Calculated properties

Hf2ZrTi6CN2 [Cm] was studied in HSE06, where its calculated band gap equals 0.00 eV.
Within HSE06, SnGe4Se4Te [R3m] (+0.75% biaxial strain in the (0001) plane) is found to have a calculated band gap of 0.54 eV.
MgAg3 [P6_3/mmc] was studied in LDA, where its calculated band gap equals 0.00 eV.
ordered Ge0.5Si2.5C [I-4] was studied in PBEsol, where its calculated band gap equals 0.47 eV.
Within HSE06, Sr2CdAs2 [Cmc21] is found to have a calculated band gap of 1.20 eV.
In2GaAlP4 [Pm] (under uniaxial strain of -2% in the [010] direction) was studied in DD-PBE0, where its calculated band gap equals 1.60 eV. Experiment gives unstrained Al0.25Ga0.25In0.5P (alloy, F-43m) a band gap of 2.25 eV (disordered alloy, at direct-indirect crossover composition).
AgInI4 [I-4] was studied in PBE0, where its calculated band gap equals 3.86 eV.
BaBiO2I [I4mm] (under +4.5% shear between [100] and [001]) was studied in HSE06, where its calculated band gap equals 2.93 eV.
AlGa2P2Sb [Cm] (-1% (100) biaxial strain) was studied in r2SCAN, where its calculated band gap equals 1.02 eV.
Within HSE06, tetragonal scheelite lutetium niobate (-0.5% (001) biaxial strain) is found to have a calculated band gap of 5.38 eV.
Within r2SCAN+D4, Ba2CaCdC4O12 [Pm] is found to have a calculated band gap of 4.21 eV.
Within LDA, Lu2Hf2O5Se2 [I4/mmm] is found to have a calculated band gap of 1.72 eV.
In2Ga2AlAs5 [Imm2] was studied in HSE06, where its calculated band gap equals 1.01 eV.
ordered Sn0.25Si0.75O2 [P3] was studied in HSE06, where its calculated band gap equals 5.46 eV.
HfCu2 [P6/mmm] (+2.25% biaxial strain in the (0001) plane) was studied in HSE06, where its calculated band gap equals 0.00 eV.
Bi2S2Te [Cm] was studied in r2SCAN0, where its calculated band gap equals 1.63 eV.
In3BP3Sb [P3m1] was studied in HSE06, where its calculated band gap equals 0.00 eV.
Si3C [P-4m2] was studied in HSE06, where its calculated band gap equals 0.00 eV.
ordered In0.25Al0.75Sb [Cm] was studied in OFR2, where its calculated band gap equals 1.08 eV.
Within PBEsol, 2H-YCuO2 [P63/mmc] (+1.6% biaxial strain in the (10-10) plane) is found to have a calculated band gap of 2.59 eV. Measurements on unstrained YCuO2 (phase not stated) find an optical gap of 3.5 eV.
Within PBEsol+DMFT, CaCuO2 [P4/mmm] (under uniaxial strain of -0.75% in the [110] direction) is found to have a calculated band gap of 0.00 eV. In the lab, unstrained CaCuO2 (P4/mmm) shows a band gap of 1.5 eV.
BaYSb [P4/nmm] (same cell size and shape as BaCaSb) was studied in PBEsol, where its calculated band gap equals 0.00 eV.
Ca2Cu2Sn [Cmmm] was studied in PBEsol, where its calculated band gap equals 0.00 eV.
Cd8S3SeTe4 [P3m1] was studied in HSE06, where its calculated band gap equals 0.93 eV.
Within HSE06, RbYIn2I6 [R3] is found to have a calculated band gap of 2.83 eV.
V2Nb2CN3 [P4mm] was studied in HSE06, where its calculated band gap equals 0.00 eV.
RuW2N3 [R32] was studied in HSE06, where its calculated band gap equals 0.00 eV.
PbZn3SSe3 [Pmm2] was studied in HSE06, where its calculated band gap equals 1.42 eV.
ordered AlSe0.5S0.5 [P3m1] was studied in HSE06+D3, where its calculated band gap equals 2.23 eV.
SrPtGe3 [I4mm] was studied in r2SCAN, where its calculated band gap equals 0.00 eV. Experimentally, it has a band gap of 0 eV (BaNiSn3 type, a metal, no gap).
Within LDA, MoCoNi2Al2 [I4/mmm] is found to have a calculated band gap of 0.00 eV.
Within r2SCAN+SOC, Cu6SnWSe4S4 [Imm2] (+2.4% (010) biaxial strain) is found to have a calculated band gap of 0.42 eV.